Calculated properties

When the vacancy–Mn complex (V_{Ga}–Mn_{Ga}) in wurtzite gallium nitride [P6₃mc] (charge +2, spin 5/2, about Cs symmetry, nucleus: Mn with 4 N at 1.68 to 1.87 Å, part of the defect and with the most spin) is calculated with r2SCAN on HSE06 geometries (remark: not checked against measurements; a state with opposed spins is lower; the ground state is unsure; the sign means little, as η is near 1), the nuclear quadrupole coupling constant of ⁵⁵Mn is 20.9 MHz.